Simulation summary

We ran r2SCAN with spin–orbit coupling on conduction-band electrons in AgS2Y (P3m1, no. 156) and found that its 600 K Seebeck coefficient when doped to 1e+18 carriers per cubic centimeter is -722 μV K⁻¹, its 600 K Seebeck coefficient when doped to 1e+19 carriers per cubic centimeter is -524 μV K⁻¹, its 600 K Seebeck coefficient when doped to 1e+20 carriers per cubic centimeter is -328 μV K⁻¹ and its 600 K Seebeck coefficient when doped to 1e+21 carriers per cubic centimeter is -152 μV K⁻¹.

When HoLiS2 (R-3m, no. 166) is calculated with DFT-r2SCAN, the rms vibrational amplitude of lithium along a single axis at T = 298 K is 0.190 angstrom, the rms vibrational amplitude of holmium along a single axis at T = 298 K is 0.087 angstrom and the rms vibrational amplitude of sulfur along a single axis at T = 298 K is 0.089 angstrom.

We ran HSE06 with spin–orbit coupling on conduction-band electrons in AgCdInS3 (Cm, no. 8) and found that its 300 K Seebeck coefficient when doped to 1e+18 carriers per cubic centimeter is -264 μV K⁻¹, its 300 K Seebeck coefficient when doped to 1e+19 carriers per cubic centimeter is -101 μV K⁻¹ and its 300 K Seebeck coefficient when doped to 1e+20 carriers per cubic centimeter is -28 μV K⁻¹.

We ran r2SCAN with spin–orbit coupling on Mo2S2Se4W (P3m1, no. 156) (remark: The undoped crystal's own electrons and holes change the coefficient by 10 μV/K or more up to 10¹⁹ per cm³ at 900 K, and the second set's often at heavier doping and lower temperature too. Those values hang on the gap, and on giving electrons and holes the same relaxation time. r2SCAN usually makes a gap too narrow. HSE06 gives these bands a gap of 1.13 eV) and found that its a-axis electrical conductivity per relaxation time σ/τ of the undoped material at 600 K is 0.0033 ×10¹⁸ per Ω m s and its a-axis electrical conductivity per relaxation time σ/τ of the undoped material at 900 K is 0.078 ×10¹⁸ per Ω m s.

When tribarium silicate (I4/mcm, no. 140) is calculated with DFT-r2SCAN, the pressure dependence ∂ν_i/∂P of the highest-frequency vibration is 5.0 cm-1/GPa, the −d ln ω_max/d ln V is 0.47, the minimum mode Grüneisen parameter γ_min (ω ≥ 50 cm-1) is 0.2 and the bulk modulus (K) is 83 GPa.

We ran r2SCAN+rVV10 on PtS2 (R-3m) (at 300 K) and found that its third-order force as a percentage of the second-order force for classical thermal displacements is 13, its percentage contribution of four-phonon processes to the scattering of heat-carrying phonons is 5 and its percent of lattice heat conduction due to interband phonon tunneling is 0.00.

When Tb2SnS5 (Pbam) is calculated with DFT-r2SCAN, the square root of the a-axis mean-square displacement of S at 298 K is 0.085 angstrom, the square root of the b-axis mean-square displacement of S at 298 K is 0.081 angstrom and the 298 K rms displacement ⟨u_c²⟩^(1/2) of sulfur atoms is 0.081 angstrom.

We ran DFT-r2SCAN on strontium fluoroberyllate (P21/c, no. 14) (at a temperature of 300 K) and found that its third-order force as a percentage of the second-order force for classical thermal displacements is 17, its percentage contribution of four-phonon processes to the scattering of heat-carrying phonons is 18 and its percent of lattice heat conduction due to interband phonon tunneling is 39.

When AgBr4NaPb (Imma, no. 74) is calculated with r2SCAN+rVV10, the square root of the a-axis mean-square displacement of Pb at 298 K is 0.232 angstrom, the square root of the b-axis mean-square displacement of Pb at 298 K is 0.172 angstrom, the 298 K rms displacement ⟨u_c²⟩^(1/2) of lead atoms is 0.197 angstrom, the square root of the a-axis mean-square displacement of Br at 298 K is 0.200 angstrom, the square root of the b-axis mean-square displacement of Br at 298 K is 0.200 angstrom and the 298 K rms displacement ⟨u_c²⟩^(1/2) of bromine atoms is 0.204 angstrom.

We ran DFT-r2SCAN on MgRh4Zn2Zr (P4/mmm, no. 123) and found that its resistivity at room temperature with current parallel to a is 9.2 μΩ·cm and its ρ (I ∥ c) at room temperature is 9.1 μΩ·cm.

When Ca2O6RhTa (P21/c, no. 14) is calculated with r2SCAN with spin–orbit coupling (remark: The undoped crystal's own electrons and holes change the coefficient by 10 μV/K or more up to 10¹⁸ per cm³ at 900 K, and the second set's often at heavier doping and lower temperature too. Those values hang on the gap, and on giving electrons and holes the same relaxation time. r2SCAN usually makes a gap too narrow. HSE06 gives these bands a gap of 2.93 eV; The holes are so heavy that they may hop rather than move in bands, which the calculation assumes), the intrinsic Seebeck coefficient at 900 K with DOS scattering is -900 μV K⁻¹.

We ran HSE06 with spin–orbit coupling on conduction-band electrons in K3Rh(C2O4)2Cl2·4H2O (C2/m, no. 12) (remark: The electrons are so heavy that they may hop rather than move in bands, which the calculation assumes) and found that its 300 K Seebeck coefficient when doped to 1e+18 carriers per cubic centimeter is -731 μV K⁻¹, its 300 K Seebeck coefficient when doped to 1e+19 carriers per cubic centimeter is -532 μV K⁻¹, its 300 K Seebeck coefficient when doped to 1e+20 carriers per cubic centimeter is -333 μV K⁻¹ and its 300 K Seebeck coefficient when doped to 1e+21 carriers per cubic centimeter is -121 μV K⁻¹.

When As3Ga5S3 (Pmm2, no. 25) (at a temperature of 300 K) is calculated with DFT-r2SCAN, the phonon thermal conductivity in the a direction inside one 100 nm grain is 10 W m⁻¹ K⁻¹, the κ_L ∥ b (within one 100 nm grain) is 3.3 W m⁻¹ K⁻¹ and the lattice contribution to the thermal conductivity along c within one grain of size 100 nm is 4.8 W m⁻¹ K⁻¹.

When BaSrCaSeO6 (F-43m) is calculated with DFT-r2SCAN, the rms vibrational amplitude of barium along a single axis at T = 298 K is 0.073 angstrom, the rms vibrational amplitude of strontium along a single axis at T = 298 K is 0.106 angstrom, the rms vibrational amplitude of calcium along a single axis at T = 298 K is 0.067 angstrom, the rms vibrational amplitude of selenium along a single axis at T = 298 K is 0.055 angstrom and the rms vibrational amplitude of oxygen along a single axis at T = 298 K is 0.106 angstrom.

When TlTaS3 (Pnma) is calculated with DFT-r2SCAN, the square root of the a-axis mean-square displacement of Tl at 298 K is 0.207 angstrom, the square root of the b-axis mean-square displacement of Tl at 298 K is 0.137 angstrom, the 298 K rms displacement ⟨u_c²⟩^(1/2) of thallium atoms is 0.221 angstrom, the square root of the a-axis mean-square displacement of Ta at 298 K is 0.114 angstrom, the square root of the b-axis mean-square displacement of Ta at 298 K is 0.113 angstrom and the 298 K rms displacement ⟨u_c²⟩^(1/2) of tantalum atoms is 0.123 angstrom.

We ran DFT-r2SCAN on antiperovskite Mn3ZnN (Pm-3m) and found that its highest lattice vibrational frequency is 633 cm⁻¹, its phonon band center is 264 cm⁻¹, its first-moment Debye temperature is 506 K, its largest gap in the vibrational density of states (VDOS) is 125 cm⁻¹, its phonon zero-point energy E_ZP is 49.1 meV atom⁻¹ and its constant-volume specific heat capacity at 298 K is 0.435 J/(g K).